Zn_i in rhombohedral bismuth selenide was studied in DD-RSH-CAM, where its shortest Zn–Se bond length, q = +2 equals 2.39 angstrom.